DFT results

Formula	Space group	Theory	Result
intermetallic Ca2Ag7Al3	P2/m, #10	r²SCAN	occupation n_4d per Ag atom 9.8; Ag 4d-band center vs. E_F (occupied states) -5.26 eV; occupation n_3p per Al atom 2.9; Al 3p-band center vs. E_F (occupied states) -2.89 eV
MnSnGeO5	C2/c	r2SCAN+U	ΔH_f -1.9 eV per atom
intermetallic PdPt6Zn	P4/mmm, #123	r²SCAN	absorption cross section per unit volume of a small sphere in water from 400 to 700 nm 14 μm²/μm³; absorption cross section per unit volume of a small sphere in water from 700 to 1350 nm 2.5 μm²/μm³
intermetallic CrNi4Pt7	P-1, #2	r²SCAN	Cr-projected spin moment magnitude from a calculation with spin-orbit coupling 3.05 μB; Ni-projected spin moment magnitude from a calculation with spin-orbit coupling 0.88 μB; Pt-projected spin moment magnitude from a calculation with spin-orbit coupling 0.27 μB; total spin magnetic moment with spin-orbit coupling 1.80 μB per formula unit
Zn2Ir2CoFeTa2	P-4m2, #115	r²SCAN	plasma frequency 2.99 eV; rms band velocity at the Fermi level 3.45 ×10⁵ m/s; product of resistivity and mean free path 20.5 ×10⁻¹⁶ Ω m²; minimum plasma frequency 2.84 eV; maximum plasma frequency 3.07 eV; resistivity–mean free path product along the best axis 19.7 ×10⁻¹⁶ Ω m²
ZnNiFeF6 (zinc nickel iron fluoride)	P4_2nm, #102	r2SCAN+U	conduction-band effective mass 0.50 m0
BaNiCuSi (barium nickel copper silicide)	P-3m1, #164	r²SCAN	interband ε_2 at 0.5 eV 23; interband ε_2 at 0.75 eV 17; interband ε_2 at 1 eV 21; interband ε_2 at 1.25 eV 15; interband ε_2 at 1.5 eV 16; interband ε_2 at 2 eV 11
LaNiRhSi2	I-4m2	HSE06	calculated energy gap 0.0 eV
intermetallic Ti4PdBi2	I4/mcm, #140	r²SCAN	shortest Pd–Pd bond length 2.53 Å; Ti–Pd nearest-neighbor distance 2.70 Å; Ti–Bi nearest-neighbor distance 2.89 Å
MoPt6Ga	P4/mmm	r²SCAN	ΔH_f -0.3 eV per atom
RaSiAs2	I-42d, #122	r2SCAN+rVV10	E above hull 8 meV atom⁻¹; energy of cohesion 3.89 eV per atom; ρ_calc 6.00 g/cm^3; E_form (SOC) -0.737 eV per atom
MoCs2BrCl6	P-1, #2	r2SCAN+U+rVV10	spontaneous magnetization 0.037 T